Relaxed structures from a DFT study of Ga on Al's site at the perfect basal screw dislocation in AlN (P63mc)

They can include metastable forms and reference structures, such as a clean host or a free molecule. Learned potentials proposed many of the starting structures, and made any amorphous part.

The defect in the dipole's cell (Al287GaN288, charge -1, net moment 1 μB), relaxed in r2SCAN:
576
Lattice="16.2484 -14.9327 1.5532 16.1962 14.9327 -1.5536 0 0 12.4276" pbc="T T T"
N 22.71 7.216 -0.682
Al 10.129 7.76 -0.598
Al 20.922 7.782 -0.481
N 20.928 9.679 -0.457
Al 11.929 10.243 -0.454
N 20.921 4.724 -0.368
Al 11.941 5.279 -0.383
N 11.926 7.174 -0.437
N 17.321 7.185 -0.364
Al 15.527 7.77 -0.358
N 15.528 9.664 -0.364
Al 17.322 10.257 -0.358
N 15.535 4.69 -0.274
Al 17.327 5.288 -0.284
N 17.319 12.153 -0.292
Al 15.524 12.743 -0.27
N 11.926 2.188 -0.156
Al 20.92 2.824 -0.187
N 17.315 2.202 -0.1
Al 15.529 2.792 -0.12
N 15.561 -0.294 0.129
Al 17.349 0.305 0.113
N 25.559 2.113 0.128
N 20.967 -0.285 0.215
Al 11.959 0.286 0.164
N 3.773 2.199 0.179
Al 29.045 2.791 0.164
N 17.355 -2.78 0.3
Al 15.564 -2.192 0.272
Al 22.745 0.374 0.309
N 11.966 -2.795 0.359
Al 20.968 -2.182 0.403
N 10.2 -0.311 0.354
Al 10.178 -2.198 0.502
Al 7.442 2.784 0.517
N 10.168 -5.26 0.614
Al 22.761 -4.671 0.631
N 22.752 -2.777 0.61
N 7.44 4.679 0.581
Al 25.444 5.297 0.576
N 26.382 -5.278 0.93
Al 6.533 -4.679 0.93
N 23.636 4.864 0.938
N 9.213 7.165 0.941
Al 23.639 7.745 0.867
N 6.52 -2.775 0.958
Al 9.224 5.268 0.954
Al 26.388 -2.194 1.052
Ga 23.73 2.861 1.129
N 20.016 7.197 1.095
Al 12.833 7.763 1.123
N 12.836 9.653 1.106
Al 20.019 10.257 1.114
N 28.18 -2.802 1.19
Al 4.729 -2.202 1.169
N 26.405 -0.324 1.205
N 9.177 2.183 1.24
N 12.846 4.685 1.198
Al 20.022 5.299 1.191
N 14.628 7.176 1.196
Al 18.223 7.774 1.181
N 18.223 9.67 1.187
Al 14.627 10.252 1.19
Al 6.48 0.319 1.302
N 18.226 4.703 1.278
Al 14.637 5.281 1.264
N 14.628 12.146 1.267
Al 18.221 12.741 1.269
N 4.718 -0.303 1.369
N 31.775 -0.293 1.426
Al 28.153 0.304 1.386
N 19.992 2.21 1.406
Al 12.838 2.79 1.383
Al 18.217 2.802 1.43
Al 1.114 0.302 1.454
N 14.624 2.196 1.45
N 14.65 -12.733 1.659
Al 18.24 -12.135 1.692
N 12.875 -0.303 1.733
N 18.252 -0.292 1.691
Al 14.654 0.295 1.664
Al 20.043 0.317 1.718
N 28.118 2.201 1.702
N 18.259 -10.237 1.835
Al 14.663 -9.652 1.841
N 14.663 -2.787 1.841
Al 18.261 -2.19 1.846
Al 4.682 2.803 1.775
Al 26.265 2.78 1.822
N 12.875 -10.241 1.897
Al 20.049 -9.642 1.926
N 14.662 -7.754 1.91
Al 18.256 -7.163 1.931
N 18.26 -5.269 1.925
Al 14.663 -4.682 1.917
N 20.046 -2.792 1.945
Al 12.87 -2.199 1.885
Al 9.222 0.268 1.899
N 6.436 2.172 1.936
N 20.051 -7.75 2.019
Al 12.865 -7.168 1.98
N 12.87 -5.273 1.996
Al 20.056 -4.682 2
N 23.705 -0.297 2.005
N 9.254 -7.731 2.149
N 9.237 -2.781 2.099
N 26.365 4.687 2.083
Al 6.505 5.266 2.124
Al 23.668 -7.174 2.239
N 23.673 -5.276 2.21
Al 9.246 -4.687 2.188
Al 23.672 -2.183 2.181
N 7.452 -5.268 2.458
Al 25.467 -4.685 2.468
Al 7.454 -2.195 2.5
Al 22.721 5.294 2.537
N 22.712 7.2 2.463
Al 10.13 7.758 2.51
N 25.454 -2.794 2.56
N 10.156 4.678 2.555
Al 20.925 7.777 2.634
N 3.816 -2.779 2.723
N 7.501 -0.298 2.709
N 20.923 4.712 2.747
Al 11.942 5.279 2.724
N 11.927 7.173 2.67
N 17.322 7.185 2.744
Al 15.528 7.769 2.749
N 15.529 9.663 2.743
N 20.93 9.676 2.651
Al 11.931 10.239 2.653
Al 17.323 10.256 2.75
Al 29.08 -2.193 2.769
Al 25.427 0.272 2.773
Al 10.152 2.792 2.781
N 15.534 4.69 2.833
Al 17.327 5.288 2.824
N 17.32 12.152 2.815
Al 15.526 12.742 2.835
N 29.089 -0.299 2.918
N 22.532 2.1 2.937
N 2.023 -0.293 2.98
Al 3.805 0.307 2.971
Al 30.864 0.3 2.996
N 11.927 2.188 2.951
N 17.311 2.201 3.008
Al 15.527 2.792 2.987
Al 20.866 2.806 2.952
N 17.341 -12.733 3.22
Al 15.548 -12.14 3.229
N 15.558 -0.296 3.236
Al 17.346 0.302 3.219
N 20.909 -0.336 3.325
Al 11.959 0.286 3.271
N 3.774 2.198 3.285
Al 29.037 2.791 3.259
N 15.565 -10.241 3.379
Al 17.354 -9.648 3.396
N 17.354 -2.784 3.406
Al 15.562 -2.193 3.379
Al 22.673 0.299 3.424
N 20.957 -10.232 3.479
Al 11.954 -9.662 3.477
N 11.957 -7.755 3.538
N 17.356 -7.753 3.475
Al 15.56 -7.166 3.465
N 15.564 -5.27 3.471
Al 17.358 -4.679 3.47
N 11.965 -2.797 3.465
Al 20.945 -2.212 3.509
N 10.2 -0.312 3.46
N 25.419 2.141 3.492
Al 20.96 -7.167 3.591
N 20.964 -5.271 3.574
Al 11.962 -4.691 3.556
Al 10.177 -2.199 3.608
Al 7.442 2.784 3.623
Al 10.159 -7.169 3.697
N 10.166 -5.267 3.728
Al 22.758 -4.676 3.74
N 22.742 -2.782 3.722
N 7.44 4.679 3.688
Al 25.44 5.261 3.686
N 22.753 -7.768 3.767
N 26.384 -5.281 4.038
Al 6.534 -4.68 4.035
N 9.214 7.165 4.048
Al 23.642 7.767 3.981
N 6.521 -2.776 4.065
N 23.658 4.683 4.076
Al 9.225 5.267 4.061
Al 26.394 -2.205 4.155
Al 23.665 2.769 4.173
N 20.015 7.191 4.206
Al 12.834 7.763 4.231
N 12.837 9.653 4.215
Al 20.022 10.254 4.222
N 28.185 -2.806 4.296
Al 4.73 -2.203 4.277
N 26.424 -0.334 4.303
N 9.178 2.182 4.346
N 12.846 4.684 4.306
Al 20.02 5.296 4.3
N 14.628 7.176 4.304
Al 18.223 7.773 4.29
N 18.225 9.669 4.295
Al 14.628 10.251 4.297
Al 6.481 0.319 4.408
N 18.224 4.701 4.387
Al 14.637 5.281 4.371
N 14.631 12.145 4.374
Al 18.223 12.74 4.376
N 4.719 -0.304 4.476
N 31.778 -0.294 4.53
Al 28.173 0.289 4.489
N 19.956 2.197 4.541
Al 12.838 2.79 4.49
Al 18.198 2.801 4.549
Al 1.117 0.302 4.559
N 14.624 2.195 4.559
N 14.645 -12.733 4.762
Al 18.241 -12.135 4.796
N 12.874 -0.303 4.84
N 18.235 -0.299 4.804
Al 14.653 0.294 4.772
Al 20.019 0.307 4.824
N 28.163 2.19 4.815
N 18.259 -10.237 4.941
Al 14.659 -9.653 4.946
N 14.662 -2.787 4.948
Al 4.683 2.804 4.88
N 12.87 -10.243 5.005
Al 20.049 -9.642 5.033
N 14.66 -7.755 5.017
Al 18.255 -7.163 5.038
N 18.257 -5.27 5.033
Al 14.662 -4.683 5.023
Al 12.869 -2.2 4.991
Al 18.253 -2.194 4.956
Al 9.222 0.268 5.006
N 6.436 2.172 5.042
Al 26.384 2.795 4.986
N 20.05 -7.75 5.127
Al 12.863 -7.17 5.083
N 12.87 -5.274 5.102
Al 20.054 -4.684 5.112
N 20.04 -2.794 5.066
N 23.717 -0.304 5.1
N 9.238 -2.778 5.206
N 26.381 4.69 5.199
Al 6.506 5.267 5.231
N 9.238 -7.759 5.264
Al 23.669 -7.174 5.346
N 23.675 -5.275 5.317
Al 9.249 -4.68 5.295
Al 23.677 -2.19 5.287
N 7.455 -5.259 5.568
Al 25.469 -4.686 5.576
Al 7.454 -2.194 5.606
Al 22.731 5.262 5.646
N 22.724 7.171 5.559
Al 10.13 7.758 5.617
N 25.459 -2.794 5.665
N 10.155 4.678 5.662
Al 20.933 7.766 5.739
N 3.818 -2.782 5.831
N 7.501 -0.297 5.816
Al 25.447 0.293 5.843
Al 11.942 5.279 5.832
N 11.927 7.173 5.777
N 20.935 9.668 5.757
Al 11.93 10.243 5.759
Al 29.085 -2.197 5.876
N 22.659 2.175 5.92
Al 10.152 2.792 5.888
N 15.534 4.69 5.941
N 20.929 4.705 5.852
Al 17.327 5.288 5.933
N 17.321 7.184 5.852
Al 15.528 7.769 5.857
N 15.53 9.663 5.851
Al 17.324 10.255 5.857
N 17.323 12.151 5.922
Al 15.529 12.74 5.943
N 29.099 -0.304 6.025
Al 20.91 2.8 6.028
N 2.025 -0.294 6.086
Al 3.807 0.308 6.077
Al 30.873 0.297 6.102
N 11.926 2.188 6.058
N 17.304 2.2 6.125
Al 15.523 2.792 6.099
N 17.343 -12.733 6.325
Al 15.551 -12.139 6.329
N 15.554 -0.296 6.346
Al 17.34 0.302 6.33
N 20.939 -0.304 6.425
Al 11.959 0.286 6.378
N 3.776 2.199 6.391
Al 29.073 2.797 6.369
N 15.566 -10.241 6.483
Al 17.356 -9.647 6.501
N 17.351 -2.783 6.517
Al 15.56 -2.193 6.487
Al 22.707 0.331 6.508
N 25.411 2.198 6.526
N 20.958 -10.231 6.585
Al 11.967 -9.648 6.584
N 17.356 -7.752 6.583
N 11.958 -7.749 6.645
Al 15.561 -7.164 6.57
N 15.564 -5.269 6.577
Al 17.358 -4.678 6.578
N 11.965 -2.797 6.572
Al 20.956 -2.197 6.614
N 10.2 -0.31 6.567
Al 20.961 -7.166 6.698
N 20.966 -5.271 6.682
Al 11.962 -4.691 6.662
Al 10.177 -2.197 6.715
Al 7.442 2.785 6.731
Al 10.157 -7.172 6.8
N 10.165 -5.27 6.832
Al 22.76 -4.674 6.847
N 22.745 -2.779 6.828
N 7.44 4.68 6.795
Al 25.45 5.276 6.801
N 22.754 -7.768 6.874
N 26.384 -5.281 7.144
Al 6.534 -4.673 7.144
Al 23.643 7.762 7.083
N 6.52 -2.772 7.173
N 23.67 4.694 7.195
Al 9.225 5.268 7.168
N 9.214 7.166 7.155
Al 26.394 -2.19 7.255
Al 23.684 2.789 7.31
N 20.018 7.188 7.31
Al 12.833 7.764 7.337
N 12.837 9.655 7.32
Al 20.023 10.252 7.327
N 28.183 -2.8 7.402
Al 4.729 -2.2 7.384
N 26.422 -0.306 7.391
N 12.845 4.685 7.413
Al 20.025 5.292 7.404
N 14.627 7.177 7.411
Al 18.225 7.772 7.396
N 18.226 9.668 7.402
Al 14.628 10.251 7.404
Al 6.481 0.32 7.515
N 9.177 2.183 7.453
N 18.229 4.699 7.493
Al 14.636 5.281 7.478
N 14.632 12.145 7.48
Al 18.223 12.74 7.484
N 4.718 -0.302 7.583
N 31.784 -0.296 7.636
Al 28.182 0.293 7.59
N 19.997 2.204 7.629
Al 12.837 2.79 7.599
Al 18.219 2.798 7.648
Al 1.121 0.302 7.666
N 14.622 2.195 7.668
N 14.664 -12.735 7.87
Al 18.244 -12.134 7.901
N 12.873 -0.303 7.948
N 18.249 -0.293 7.908
Al 14.652 0.295 7.881
Al 20.036 0.314 7.931
N 28.17 2.196 7.904
N 18.26 -10.236 8.046
Al 4.682 2.804 7.988
N 12.881 -10.238 8.109
Al 14.669 -9.647 8.053
Al 20.05 -9.641 8.139
N 14.663 -7.751 8.124
Al 18.258 -7.16 8.144
N 18.261 -5.266 8.14
Al 14.663 -4.681 8.13
N 14.662 -2.786 8.056
Al 12.869 -2.199 8.099
Al 18.258 -2.19 8.062
Al 9.223 0.27 8.113
N 6.436 2.173 8.149
Al 26.394 2.81 8.061
N 20.052 -7.749 8.234
Al 12.866 -7.163 8.189
N 12.871 -5.27 8.208
Al 20.058 -4.677 8.219
N 20.047 -2.783 8.17
N 23.722 -0.29 8.196
N 9.238 -2.778 8.312
N 26.393 4.699 8.302
Al 6.506 5.268 8.338
N 9.242 -7.753 8.371
N 23.676 -5.272 8.424
Al 9.249 -4.68 8.4
Al 23.679 -2.181 8.39
Al 23.669 -7.171 8.453
N 7.454 -5.263 8.671
Al 25.47 -4.68 8.679
Al 7.455 -2.191 8.713
N 22.724 7.18 8.661
Al 10.13 7.761 8.724
N 25.461 -2.786 8.764
N 10.155 4.678 8.769
Al 22.733 5.275 8.754
Al 20.931 7.769 8.845
N 3.818 -2.783 8.937
N 7.502 -0.295 8.923
Al 25.455 0.292 8.947
Al 11.941 5.28 8.939
N 11.926 7.174 8.884
N 20.935 9.67 8.864
Al 11.931 10.243 8.867
Al 29.086 -2.195 8.983
N 22.671 2.186 9.001
Al 10.151 2.793 8.996
N 15.535 4.689 9.047
N 20.932 4.712 8.96
Al 17.327 5.287 9.036
N 17.32 7.183 8.957
Al 15.527 7.769 8.963
N 15.529 9.664 8.958
Al 17.322 10.257 8.963
N 17.32 12.153 9.029
N 29.105 -0.302 9.125
Al 20.919 2.81 9.136
Al 15.525 12.742 9.051
N 2.024 -0.294 9.196
Al 3.805 0.309 9.185
Al 30.878 0.299 9.206
N 11.925 2.188 9.166
N 17.316 2.201 9.224
Al 15.53 2.792 9.203
N 17.353 -12.733 9.431
Al 15.568 -12.137 9.435
Al 17.349 0.303 9.436
N 15.56 -0.294 9.452
N 20.949 -0.296 9.532
Al 11.959 0.287 9.485
N 3.775 2.199 9.5
Al 29.093 2.804 9.461
N 15.573 -10.238 9.589
Al 17.361 -9.644 9.608
N 17.356 -2.779 9.623
Al 15.563 -2.192 9.594
Al 22.718 0.336 9.618
N 25.419 2.201 9.568
N 20.958 -10.231 9.692
Al 11.977 -9.639 9.69
N 11.961 -7.743 9.75
N 17.359 -7.749 9.689
Al 15.564 -7.161 9.678
N 15.567 -5.266 9.684
Al 17.361 -4.674 9.685
N 11.965 -2.796 9.679
Al 20.962 -2.19 9.722
N 10.2 -0.31 9.674
Al 20.962 -7.163 9.805
N 20.968 -5.266 9.789
Al 11.964 -4.689 9.769
Al 10.178 -2.196 9.822
Al 7.441 2.785 9.838
Al 10.161 -7.164 9.908
N 10.167 -5.264 9.937
N 22.751 -2.772 9.933
N 7.44 4.68 9.902
Al 25.452 5.285 9.905
N 22.754 -7.767 9.981
Al 22.762 -4.668 9.954
Al 6.534 -4.671 10.248
Al 23.644 7.779 10.182
N 26.384 -5.276 10.25
N 6.52 -2.77 10.278
N 23.671 4.703 10.293
Al 9.224 5.268 10.275
N 9.214 7.166 10.261
Al 26.398 -2.195 10.358
Al 23.7 2.796 10.416
N 20.012 7.194 10.413
Al 12.833 7.764 10.444
N 12.836 9.654 10.428
Al 20.021 10.257 10.433
N 28.187 -2.802 10.508
Al 4.729 -2.199 10.49
N 26.437 -0.32 10.477
N 12.846 4.685 10.519
Al 20.015 5.298 10.508
N 14.628 7.176 10.517
Al 18.221 7.774 10.501
N 18.224 9.67 10.508
Al 14.626 10.253 10.511
Al 6.48 0.32 10.623
N 9.176 2.183 10.56
N 18.224 4.7 10.597
Al 14.637 5.281 10.584
N 14.626 12.148 10.588
Al 18.221 12.741 10.59
N 4.718 -0.302 10.69
N 31.776 -0.293 10.748
Al 28.189 0.298 10.689
N 20 2.209 10.73
Al 12.838 2.79 10.704
Al 1.116 0.302 10.775
N 14.625 2.196 10.772
Al 18.222 2.8 10.753
N 14.677 -12.734 10.968
Al 18.243 -12.135 11.012
N 18.257 -0.29 11.015
Al 14.655 0.296 10.986
Al 20.046 0.32 11.042
N 28.21 2.198 10.981
N 12.875 -0.302 11.054
Al 4.681 2.804 11.096
Al 26.438 2.798 11.108
N 12.889 -10.232 11.211
N 18.26 -10.236 11.155
Al 14.674 -9.645 11.159
Al 20.05 -9.641 11.246
N 14.667 -7.749 11.229
N 18.263 -5.264 11.247
Al 14.665 -4.68 11.237
N 14.663 -2.785 11.162
Al 12.87 -2.198 11.206
Al 18.262 -2.187 11.169
Al 9.222 0.268 11.221
N 20.052 -7.749 11.339
Al 12.87 -7.162 11.297
Al 18.259 -7.159 11.252
N 12.872 -5.269 11.315
Al 20.06 -4.673 11.326
N 20.052 -2.777 11.276
N 23.731 -0.281 11.304
N 6.435 2.173 11.257
N 9.239 -2.774 11.418
N 26.395 4.698 11.396
Al 6.506 5.267 11.444
N 9.243 -7.743 11.474
N 23.677 -5.272 11.53
Al 9.251 -4.675 11.506
Al 23.681 -2.17 11.5
Al 23.669 -7.171 11.56
N 7.457 -5.251 11.773
Al 25.47 -4.677 11.787
Al 7.454 -2.193 11.821
Al 22.71 5.316 11.831
N 25.464 -2.782 11.872
N 10.155 4.678 11.876
N 3.817 -2.78 12.042
N 7.501 -0.297 12.03
Al 25.493 0.289 12.037
Al 29.078 -2.192 12.093
N 22.67 2.207 12.068
Al 10.152 2.792 12.102
N 29.084 -0.297 12.243
N 2.023 -0.293 12.303
Al 3.805 0.308 12.292
Al 30.862 0.3 12.32
N 17.345 -12.733 12.542
Al 15.554 -12.139 12.551
N 15.568 -10.24 12.699
Al 17.357 -9.646 12.717
N 20.957 -10.231 12.8
Al 11.977 -9.643 12.796
N 17.358 -7.751 12.795
Al 15.563 -7.162 12.787
N 15.566 -5.267 12.791
Al 17.36 -4.675 12.791
N 11.964 -7.744 12.855
Al 20.962 -7.167 12.911
N 20.968 -5.272 12.893
Al 11.965 -4.688 12.877
Al 10.165 -7.16 13.012
N 22.754 -7.768 13.087
